Q: What does r2SCAN give for GaBP2 (space group R3m) (on the lattice of GaBAs2)?
A: The bulk modulus is 60 GPa.

Q: What does r²SCAN+D3(BJ) give for CdI2-type HfS₂?
A: The bulk modulus is 40 GPa.
When it is measured, the bulk modulus is 31.9 GPa.

Q: What does r2SCAN give for MgY₂HfO₆ (space group R3̄, no. 148)?
A: The bulk modulus is 120 GPa.

Q: What does HSE06 give for Ti₆CoAg (space group I4/mmm, no. 139)?
A: The bulk modulus is 137 GPa.

Task: estimate the MACE-MPA-0 (machine-learned potential) result for Ta3WC3 (space group R3m).
Answer: bulk modulus 297 GPa

Task: estimate the HSE06 result for A15 V₃Sn (space group Pm3̄n, no. 223).
Answer: bulk modulus 186 GPa

Q: What does Stillinger-Weber (force field) give for HgS (space group R3m)?
A: The bulk modulus is 69 GPa.
Experiment gives HgS (cinnabar) a bulk modulus of 19.4 GPa (isothermal, powder XRD).

Task: estimate the r²SCAN+D3(BJ) result for C₅H₈Cl₈Ta₂O₅ (space group P2₁/c, no. 14).
Answer: bulk modulus 10 GPa

Q: What does PBEsol give for Ni₂CuAl₃ (space group P3m1, no. 156)?
A: The bulk modulus is 134 GPa.

Q: What does rVV10 give for C₃H₅NSe₂ (space group P1̄, no. 2)?
A: The bulk modulus is 10 GPa.

Q: What does PBEsol give for Mn6FeAlO2 (space group Fm-3m)?
A: The bulk modulus is 92 GPa.

Q: What does r2SCAN give for Nb₂AuAl₃ (space group R3̄m, no. 166)?
A: The bulk modulus is 166 GPa.

Task: estimate the GFN1-xTB (tight binding) result for Ti₃VC₃ (space group Cmcm, no. 63).
Answer: bulk modulus 227 GPa

Q: What does AM05+U give for YCuTe₂ (space group P3̄m1, no. 164)?
A: The bulk modulus is 58 GPa.

Task: estimate the PBEsol result for CrRh6Pt (space group P4/mmm).
Answer: bulk modulus 283 GPa

Task: estimate the PET-MAD-S 1.6 (machine-learned potential) result for Cu₂ZnSiSSe₃ (space group P1, no. 1).
Answer: bulk modulus 69 GPa

Task: estimate the PBEsol result for MnRu₄Sn₃ (space group I4/mmm, no. 139).
Answer: bulk modulus 206 GPa

Task: estimate the PET-MAD-S 1.6 (machine-learned potential) result for ZrSiC₂ (space group P4̄m2, no. 115).
Answer: bulk modulus 170 GPa

Task: estimate the optPBE-vdW result for AlTeF (space group P1̄, no. 2).
Answer: bulk modulus 20 GPa

Q: What does MACE-MPA-0 (machine-learned potential) give for ZrGaAl₂ (space group P4/mmm, no. 123)?
A: The bulk modulus is 108 GPa.

Q: What does rev-vdW-DF2 give for CdGeCl₄ (space group C2/m, no. 12)?
A: The bulk modulus is 21 GPa.

Task: estimate the SevenNet-0 (machine-learned potential) result for Pr₂CuN₃ (space group Immm, no. 71).
Answer: bulk modulus 150 GPa

Q: What does r2SCAN give for Pb₂LaTaO₆ (space group R3̄, no. 148)?
A: The bulk modulus is 104 GPa.

Task: estimate the PBEsol result for Sr₂MgAl₃ (space group Cm, no. 8).
Answer: bulk modulus 41 GPa

Q: What does r²SCAN+D3(BJ) give for TaF₃Br (space group C2/m, no. 12)?
A: The bulk modulus is 17 GPa.

Q: What does EAM (force field) give for FeCo₂Pt₅ (space group Imma, no. 74)?
A: The bulk modulus is 255 GPa.

Task: estimate the SevenNet-0 (machine-learned potential) result for Pt₂CuAl (space group Pmmm, no. 47).
Answer: bulk modulus 191 GPa

Task: estimate the r2SCAN result for Au₂ZnIn₃ (space group Pn3̄m, no. 224) (constrained to the Au₂Al₃Zn lattice).
Answer: bulk modulus 219 GPa

Q: What does PBEsol give for CoPdAs (space group F4̄3m, no. 216)?
A: The bulk modulus is 177 GPa.

Q: What does GFN1-xTB (tight binding) give for Al₅As₄P (space group I4̄, no. 82)?
A: The bulk modulus is 68 GPa.

Q: What does PET-OMat-S (machine-learned potential) give for Mn₃FeNi₄ (space group P4/mmm, no. 123)?
A: The bulk modulus is 145 GPa.

Q: What does HSE06 give for TaIr (space group Cmcm, no. 63)?
A: The bulk modulus is 285 GPa.